Simulation summary

When the reaction Ir(MeCp)(cod)* → Ir(cyclo[C(CH2)CHCHCHCH])(cod)* + H* on Ir(111) precovered with 5.0 O per nm² (1.61 nm² cell, cod: 1,5-cyclooctadiene) is calculated with harmonic transition-state theory on rev-vdW-DF2 (remark: this method missed its lab check on clean surfaces' barriers; any barrier to entering the layer is left out; may be too fast, as any rise to the separated fragments isn't counted), the log10 of the reactive sticking coefficient at 300 °C, neglecting site blocking by the layer is 0.0.
We ran harmonic transition-state theory on rev-vdW-DF2 on SiH4* → SiH3* + H* on Ru(0001) with 3.1 nm⁻² of preadsorbed N,N'-dimethylacetamidinate (1.59 nm² cell, Me-amd: N,N'-dimethylacetamidinate) (remark: this method missed its lab check on clean surfaces' barriers; any barrier to entering the layer is left out) and found that its log10 of the reactive sticking coefficient at 300 °C, neglecting site blocking by the layer is 0.0.
We ran harmonic transition-state theory on optB88-vdW//rev-vdW-DF2 on the reaction NH3* → NH2* + H* on Rh(111) precovered with 1.3 hfac per nm² (1.57 nm² cell, hfac: hexafluoroacetylacetonate) (remark: the same calculation in rev-vdW-DF2 missed its lab check on clean surfaces' barriers; any barrier to entering the layer is left out) and found that its log10 of the reactive sticking coefficient at 300 °C, neglecting site blocking by the layer is -3.9.
When the reaction MoCp(CO)2(NO)* → Mo(CO)2(NO)* + (Cp)* on Mo(110) precovered with 6.8 O per nm² (1.75 nm² cell) is calculated with harmonic transition-state theory on rev-vdW-DF2 (remark: this method missed its lab check on clean surfaces' barriers; DFT didn't follow the whole path; the saddle is mainly another motion than the bond's breaking; may be too fast, as any rise to the separated fragments isn't counted), the log10 of the reactive sticking coefficient at 300 °C, neglecting site blocking by the layer is 0.0.
We ran harmonic transition-state theory on optB88-vdW//rev-vdW-DF2 on the reaction Cu(hfac)(cod)* → Cu(hfac)* + cod* on Al-terminated θ-CuAl2(001) precovered with 21.9 Cu per nm² (1.83 nm² cell, cod: 1,5-cyclooctadiene, hfac: hexafluoroacetylacetonate) (remark: the same calculation in rev-vdW-DF2 missed its lab check on clean surfaces' barriers; the barrier may be far too high, as the path may not begin at the reactant's lowest pose; counts from the reactant's rearranged layer; the top may be too high, as its layer is in a higher form than the reactant's; the layer is metastable; only an estimate, as no saddle converged; may be too fast, as any rise to the separated fragments isn't counted) and found that its log10 of the reactive sticking probability at 300 °C is 0.0.